Simulation summary

| Crystal | Space group | Case | Theory | Remark | Result |
|---|---|---|---|---|---|
| Y4Sb3Bi | Pm-3m | Te substituting for Bi, 1 in 4 | DFT (LDA) | doubtful: it includes the strain energy of another functional's geometry | ΔE_sub -1.29 eV |
| monoclinic Ba2Cu2Cd2S5 (barium copper cadmium sulfide) | C2/m | (100) slab, 19.9 Å thick film | BEEF-vdW | - | conduction band minimum below the vacuum level 2.91 eV |